Calculated properties

When an O atom (bonded to 1 Si at 1.58 Å and 1 Al at 1.74 Å with an angle of 142°; bonded to the added Al; 3.6 Å into the amorphous SiO2 from the electrode's outer plane) at Al on Si's site (3.0 Å into the amorphous SiO2 from the electrode's outer plane) in a stack of amorphous SiO2 between W(110) electrodes with 1.8 more O per nm² is calculated with LAK ΔSCF on r2SCAN geometries (remark: atoms' shifts narrowly missed their lab check; one small model of the interface; the stack has a lower, rebuilt form; includes a wider rearrangement of the stack), the O 1s core-level shift relative to the same atom in the defect-free structure is -1.10 eV.
We ran r2SCAN ΔSCF on HSE06 geometries on an O atom (bonded to 4 Al at 1.83 to 1.98 Å; 2.4 Å from the defect's centre; 2.7 Å into the amorphous Al2O3 from the interface at the Ga face (0001) of Al0.25Ga0.75N) at an O vacancy with added F (charge +1; 0.8 Å into the amorphous Al2O3 from the interface at the Ga face (0001) of Al0.25Ga0.75N) in a stack of (0001) Al0.25Ga0.75N capped with Al2O3 (remark: atoms' shifts narrowly missed their lab check; one small model of the interface; the glass has partly ordered) and found that its O 1s core-level shift relative to the same atom in the defect-free structure is 0.71 eV.
We ran LAK ΔSCF on r2SCAN geometries on an O atom (neighbours Ga at 1.78 Å (which has 4 O), Ga at 1.82 Å (4 O); 2.41 Å from the defect) at interstitial H (charge -1; as H on metal; nearest metals Ga at 1.6 Å, Ga at 1.8 Å, Ga at 2.8 Å, Ga at 2.9 Å and Ga at 3.0 Å) in Ga2O3 with an amorphous structure (remark: not checked against measurements; a learned potential made the glass; usually not the lowest form at this charge; without the cell's charged background, about 0.2 eV higher per unit of positive charge) and found that its oxygen 1s core-level binding energy minus its mean value in the film without defects is -1.07 eV.
When an O atom (neighbours Ga at 1.86 Å (which has 4 O), In at 2.12 Å (5 O), In at 2.14 Å (5 O); 2.19 Å from the defect) at an O vacancy (charge +2; the missing O was bonded to 1 In and 2 Ga; nearest metals Ga at 1.8 Å, Ga at 2.3 Å, In at 2.5 Å, In at 3.1 Å and In at 3.4 Å) in amorphous In-Ga oxide (In:Ga = 1:1) is calculated with LAK ΔSCF on r2SCAN geometries (remark: not checked against measurements; a learned potential made the glass; without the cell's charged background, about 0.2 eV higher per unit of positive charge), the oxygen 1s core-level binding energy minus its mean value in the film without defects is 0.44 eV.
When an added O atom (bonded to 4 Ru at 1.91 to 1.93 Å; 3.5 Å into the electrode from the electrode's outer plane) at interstitial O (3.5 Å into the electrode from the electrode's outer plane) in a stack of amorphous SiO2 capacitor with Ru(0001) electrodes and 1.1 excess O atoms per nm² is calculated with LAK ΔSCF on r2SCAN geometries (remark: atoms' shifts narrowly missed their lab check; one small model of the interface; the shift's zero is unsure by a few tenths of an eV; includes this model's interface dipole), the O 1s XPS chemical shift from the mean binding energy 3–5.5 Å from the metal electrode in defect-free amorphous SiO2 is -0.95 eV.
When an O atom (of a hydroxyl; neighbours Ga at 1.87 Å (which has 4 O), Ga at 2.15 Å (5 O), In at 2.34 Å (6 O); H at 0.995 Å; 1.0 Å from the defect) at interstitial H (charge +1; as a hydroxyl; nearest metals Ga at 2.2 Å, Zn at 2.4 Å, Ga at 2.7 Å, In at 2.8 Å and In at 2.9 Å) in amorphous 1:4:1 indium-gallium-zinc oxide is calculated with r2SCAN ΔSCF (remark: a learned potential made the glass; without the cell's charged background, about 0.2 eV higher per unit of positive charge), the oxygen 1s core-level binding energy minus its mean value in the film without defects is 1.62 eV.
We ran PBEsol ΔSCF on r2SCAN+rVV10 geometries on an O atom (bonded to C and Ti) of intact adsorbed Ti(OMe)4 on clean NiSi(010) (Pnma setting, b the shortest axis) (at a coverage of 0.89/nm²) (remark: not checked against measurements; the thin slab distorts; the surface is metastable, as it has a lower form; partly dissociated, with a bond stretched by over 18%) and found that its core-level O 1s binding-energy shift (relative to O bonded to C and Ti in gaseous Ti(OMe)4, after adding the adsorbate-free surface's work function) is -0.29 eV.
We ran r2SCAN ΔSCF on an O atom (neighbours Zn at 2.00 Å (which has 4 O), In at 2.09 Å (4 O), Zn at 2.11 Å (4 O), In at 2.30 Å (6 O); 2.69 Å from the defect) at an O vacancy (charge +2; the missing O was bonded to 2 In and 2 Zn; nearest metals Zn at 2.1 Å, In at 2.2 Å, In at 2.3 Å, Zn at 2.4 Å and Zn at 3.2 Å) in amorphous 5:1:6 indium-gallium-zinc oxide (remark: not checked against measurements; a learned potential made the glass; without the cell's charged background, about 0.2 eV higher per unit of positive charge) and found that its oxygen 1s core-level binding energy minus its mean value in the film without defects is 0.56 eV.
When an O atom (bonded to H and C) of intact adsorbed acetic acid on clean Pd(111) surface (at a coverage of 0.95/nm²) is calculated with r2SCAN ΔSCF on r2SCAN+rVV10 geometries (remark: not checked against measurements), the O 1s CLS with the bare substrate's work function added, vs. gaseous AcOH (O site bonded to H and C) is -1.85 eV, the initial-state part of the O 1s shift (relative to O bonded to H and C in gaseous AcOH, after adding the adsorbate-free surface's work function) is 1.11 eV and the final-state (screening) part of the O 1s shift (relative to O bonded to H and C in gaseous AcOH, after adding the adsorbate-free surface's work function) is -2.96 eV.
We ran r2SCAN ΔSCF on the O atom (of those within 4 Å) whose 1s level changes most at an O vacancy (charge 0) in amorphous 1:2:1 indium-gallium-zinc oxide (remark: not checked against measurements; a learned potential made the glass; some sites include a lasting rearrangement of the glass) and found that its ΔEB(O 1s) averaged over the 4 sites with a first coordination shell of 1 In and 2 Ga, measured from the mean O value in the film without defects is 0.16 eV, its mean O 1s core-level binding-energy shift over the 9 sites bonded to 1 In, 1 Ga and 1 Zn (relative to the O mean in the defect-free film) is -0.31 eV and its mean O 1s core-level binding-energy shift over the 3 sites bonded to 1 In, 1 Ga and 2 Zn (relative to the O mean in the defect-free film) is -0.14 eV.
When Al on In's site next to Zr on In's site in bixbyite In2O3 in Ia-3 (charge +1, on the In site with 6 O at 2.18 Å and the In site with 6 O at 2.13 to 2.23 Å, atom: O with 1 Al at 2.03 Å, 1 Zr at 2.08 Å and 2 In at 2.30 to 2.32 Å, 2.0 Å from the defect) is calculated with r2SCAN ΔSCF (remark: such values missed their lab check), the O 1s BE shift vs. pristine crystal is 0.39 eV, the O 1s BE shift due to initial-state effects, relative to the perfect lattice is 0.25 eV and the final-state contribution to the O 1s core-level shift relative to the perfect crystal is 0.14 eV.
When an O atom (in C6H19N3OTa; bonded to H and Ta, and to 2 La of the surface; donating an H bond to O) of the adsorbed product of the step O-Ta(NMe2)4* + H2O → O-Ta(NMe2)3(OH)* + HNMe2 (earlier: Ta(NMe2)5 binds at O-H and loses NMe2 as HNMe2) on hydroxylated (0001) slab of hexagonal La2O3 (OH coverage: 10.0 nm⁻²) (at a coverage of 0.83/nm²) is calculated with HSE06 ΔSCF on r2SCAN+rVV10 geometries (remark: its lab check passed, but had no case like this; one of several forms of this termination; the surface is metastable, as it has a lower form; the substrate's O line converged slowly; the product may have lower forms; a little less sure, as it converged slowly), the XPS chemical shift of O 1s from the substrate component is 2.67 eV.
When an O atom (bonded to H and C; donating an H bond to O) of intact adsorbed EtCOOH on hydroxylated (-111) face of monoclinic-phase ZrO2 bearing 4.5 bridging OH groups per square nanometer (at a coverage of 0.75/nm²) is calculated with HSE06 ΔSCF on r2SCAN+rVV10 geometries (remark: not checked against measurements; at best metastable, as a reacted form is lower; a bond of the surface opens), the core-level O 1s binding-energy shift (relative to O bonded to H and C in gaseous EtCOOH) is -2.54 eV.
When an O atom (neighbours Ga at 1.85 Å (which has 4 O), Ga at 1.87 Å (4 O), Ga at 1.92 Å (4 O); 3.99 Å from the defect) at an O vacancy (charge +2; the missing O was bonded to 2 Ga and 1 Zn; nearest metals Ga at 2.1 Å, Zn at 2.1 Å, Ga at 2.5 Å, Zn at 2.8 Å and Ga at 3.1 Å) in amorphous GaZnO_x (Ga/Zn = 2/1) is calculated with LAK ΔSCF on r2SCAN geometries (remark: not checked against measurements; a learned potential made the glass; includes a lasting rearrangement of the glass; without the cell's charged background, about 0.2 eV higher per unit of positive charge), the oxygen 1s core-level binding energy minus its mean value in the film without defects is 0.49 eV.
We ran HSE06 ΔSCF on an O atom (bonded to 2 Si at 1.62 to 1.68 Å with an angle of 132°; 3.5 Å from the defect's centre; 0.8 Å into the amorphous SiO2 from the Si/SiO2 interface at the channel's upper face) at a Si dangling bond (backed by three Si) (charge -1; 0.2 Å into the Si from the Si/SiO2 interface at the channel's upper face) in a stack of Al2O3/SiO2 on Si(001) (remark: atoms' shifts narrowly missed their lab check; one small model of the interface) and found that its O 1s core-electron binding energy (CEBE) minus its mean inside the amorphous SiO2 on the channel's top face without the defect is -1.67 eV.
We ran r2SCAN ΔSCF on an O atom (neighbours Ga at 1.91 Å (which has 3 O), In at 2.20 Å (6 O), In at 2.22 Å (5 O), In at 2.31 Å (6 O); 2.61 Å from the defect) at an O vacancy with one H 3.5 Å away (charge -1; as H on metal; the missing O was bonded to 2 In and 1 Ga; the metals nearest to the vacant site are In at 1.7 Å, In at 1.8 Å, In at 2.1 Å, In at 3.0 Å and In at 3.6 Å) in amorphous 4:1:1 indium-gallium-zinc oxide (remark: not checked against measurements; a learned potential made the glass; it may ionize in a larger cell; metals trap two of the electrons, and in HSE06 such forms are almost never as stable as charge +1; without the cell's charged background, about 0.2 eV higher per unit of positive charge) and found that its oxygen 1s core-level binding energy minus its mean value in the film without defects is 0.13 eV.